gold gallium selenide AuGaSe₂ (space group I-42d, #122)
functional: r²SCAN
crystallographic density D_x: 7.184 g/cm3
mean nearest-neighbour distance: 2.479 angstrom
unit-cell edge length a: 5.914 angstrom
unit cell dimension c: 11.22 angstrom
Se–neighbour distance averaged over the 4 closest atoms: 2.521 angstrom